Calculated properties

With HSE06, we obtain for SnCaSiS4 (P2_1/m, #11) an electronic contribution to the dielectric constant of 6.16, a refractive index n of 2.48, an optical anisotropy Δn of 0.277, a reflectance R (hν < Eg) of 0.181 and an αe of 24.2 Å³ per formula unit.

Calculations on In2ZnTe4 (P-42m, #111) with HSE06 yield an electronic contribution to the dielectric constant of 8.35, a refractive index n of 2.89, an optical anisotropy Δn of 0.009, a reflectance R (hν < Eg) of 0.236 and an αe of 39.7 Å³ per formula unit.

With r²SCAN, we obtain for Ti4SrBa3O12 (I4mm, #107) (remark: has imaginary modes) an electronic contribution to the dielectric constant of 5.47, a refractive index n of 2.34, an optical anisotropy Δn of 0.131, a reflectance R (hν < Eg) of 0.161, an αe of 36.3 Å³ per formula unit and an ωLO,max of 768 cm⁻¹.

Calculations on LaCuTa2O7Cl (P4/mmm) with r2SCAN and HSE06 (remark: has imaginary modes) yield an electronic contribution to the dielectric constant of 4.28, a refractive index n of 2.07, an optical anisotropy Δn of 0.049, a reflectance R (hν < Eg) of 0.121, an αe of 21.9 Å³ per formula unit and an ωLO,max of 1056 cm⁻¹.

With r²SCAN, we obtain for TiSc2O5 (Cmc2_1, #36) an electronic contribution to the dielectric constant of 4.40, an ionic dielectric constant of 14.3, a refractive index n of 2.10, an optical anisotropy Δn of 0.037, a reflectance R (hν < Eg) of 0.125 and an αe of 12.7 Å³ per formula unit.

Calculations on PrAs2 (P21/c) with r²SCAN yield an electronic contribution to the dielectric constant of 17.4, an ionic dielectric constant of 6.11, a refractive index n of 4.17, an optical anisotropy Δn of 0.482, a reflectance R (hν < Eg) of 0.376 and an αe of 14.9 Å³ per formula unit.

Calculations on PuCl3 (P6_3/m, #176) with HSE06 yield an electronic contribution to the dielectric constant of 3.75, a refractive index n of 1.94, an optical anisotropy Δn of 0.097, a reflectance R (hν < Eg) of 0.102 and an αe of 11.6 Å³ per formula unit.

Calculations on BeHgS2 (I-42d, #122) with r²SCAN yield an electronic contribution to the dielectric constant of 6.67, an ionic dielectric constant of 8.22, a refractive index n of 2.58, an optical anisotropy Δn of 0.151, a reflectance R (hν < Eg) of 0.195 and an αe of 12.0 Å³ per formula unit.

Calculations on La2BaTe4 (Cmcm, #63) with HSE06 yield an electronic contribution to the dielectric constant of 6.93, a refractive index n of 2.63, an optical anisotropy Δn of 0.048, a reflectance R (hν < Eg) of 0.202 and an αe of 43.6 Å³ per formula unit.

Calculations on ZnScInS4 (Imma) with HSE06 yield an electronic contribution to the dielectric constant of 6.22, a refractive index n of 2.49, an optical anisotropy Δn of 0.019, a reflectance R (hν < Eg) of 0.183 and an αe of 22.4 Å³ per formula unit.

Calculations on Bi2CoMnO6 (C2/c) with r2SCAN+U and PBEsol+U yield an electronic contribution to the dielectric constant of 9.32, an ionic dielectric constant of 37.3, a refractive index n of 3.05, an optical anisotropy Δn of 0.130, a reflectance R (hν < Eg) of 0.256 and an αe of 20.9 Å³ per formula unit.

With HSE06, we obtain for Mn3SiS2F6 (C2, #5) an electronic contribution to the dielectric constant of 3.36, a refractive index n of 1.83, an optical anisotropy Δn of 0.108, a reflectance R (hν < Eg) of 0.086 and an αe of 17.9 Å³ per formula unit.

With r²SCAN, we obtain for LiZnP (F-43m) an electronic contribution to the dielectric constant of 8.75, an ionic dielectric constant of 5.41, a refractive index n of 2.96, an optical anisotropy Δn of 0.000, a reflectance R (hν < Eg) of 0.245 and an αe of 7.99 Å³ per formula unit.

With r²SCAN, we obtain for GaInF4 (C2/c, #15) an electronic contribution to the dielectric constant of 3.43, a refractive index n of 1.85, an optical anisotropy Δn of 0.228, a reflectance R (hν < Eg) of 0.089, an αe of 9.12 Å³ per formula unit and an ωLO,max of 597 cm⁻¹.

Calculations on LuGdO3 (Pnma, #62) with HSE06 yield an electronic contribution to the dielectric constant of 4.02, a refractive index n of 2.01, an optical anisotropy Δn of 0.056, a reflectance R (hν < Eg) of 0.112 and an αe of 8.23 Å³ per formula unit.

Calculations on MnTiVSe2S2 (Cm) with HSE06 yield an electronic contribution to the dielectric constant of 11.7, a refractive index n of 3.43, an optical anisotropy Δn of 0.770, a reflectance R (hν < Eg) of 0.300 and an αe of 25.1 Å³ per formula unit.

Calculations on zircon-type VPrO4 with HSE06 yield an electronic contribution to the dielectric constant of 3.70, a refractive index n of 1.92, an optical anisotropy Δn of 0.192, a reflectance R (hν < Eg) of 0.100 and an αe of 10.1 Å³ per formula unit.

Calculations on Cu2O (Cmcm) with r²SCAN yield an electronic contribution to the dielectric constant of 7.76, an ionic dielectric constant of 1.03, a refractive index n of 2.78, an optical anisotropy Δn of 0.039, a reflectance R (hν < Eg) of 0.222 and an αe of 6.48 Å³ per formula unit. Experiment gives Cu2O (Pn-3m) an electronic permittivity of 6.46 and a refractive index of 2.787 (at 589 nm).

Calculations on Na4Ga3Si3O12Cl (P-43n) with HSE06 yield an electronic contribution to the dielectric constant of 2.28, a refractive index n of 1.51, an optical anisotropy Δn of 0.000, a reflectance R (hν < Eg) of 0.041 and an αe of 25.5 Å³ per formula unit.

With r²SCAN, we obtain for InF3 (Pm-3m, #221) an electronic contribution to the dielectric constant of 2.02, an ionic dielectric constant of 3.40, a refractive index n of 1.42, an optical anisotropy Δn of 0.000, a reflectance R (hν < Eg) of 0.030 and an αe of 4.29 Å³ per formula unit. In experiments on InF3 (R-3c), the refractive index is 1.453 (at 589 nm, only one index listed).

Calculations on Cu2SrO3 (Cmmm, #65) with PBEsol+U yield an electronic contribution to the dielectric constant of 7.65, an ionic dielectric constant of 5.89, a refractive index n of 2.77, an optical anisotropy Δn of 1.552, a reflectance R (hν < Eg) of 0.220 and an αe of 12.9 Å³ per formula unit.

With HSE06, we obtain for EuPSe3 (P21/c) an electronic contribution to the dielectric constant of 6.26, a refractive index n of 2.50, an optical anisotropy Δn of 0.043, a reflectance R (hν < Eg) of 0.184 and an αe of 19.6 Å³ per formula unit.

With HSE06, we obtain for Sn2SeS3 (Cm) an electronic contribution to the dielectric constant of 6.95, a refractive index n of 2.64, an optical anisotropy Δn of 0.499, a reflectance R (hν < Eg) of 0.203 and an αe of 22.8 Å³ per formula unit.

Calculations on β-Mg2P2O7 (C2/m, #12) with HSE06 yield an electronic contribution to the dielectric constant of 2.59, a refractive index n of 1.61, an optical anisotropy Δn of 0.032, a reflectance R (hν < Eg) of 0.055 and an αe of 9.72 Å³ per formula unit. As measured, Mg2P2O7 (monoclinic, P21/c) has a refractive index of 1.604 (at 589 nm, anisotropic crystal).